First-principles data

[DFT-r2SCAN] Cr1 Ir3 (P63/mmc): largest atomic moment = 2.35 μB, magnetisation = 0.27 T, size of the spin polarisation at Fermi level = 31 %, lead of parallel spins over the best other order = 13 meV per magnetic atom
[DFT-r2SCAN] Bi1 Cu3 K1 La2 O10 Sr2 (P-1): largest atomic moment = 0.51 μB, magnetisation = 0.00 T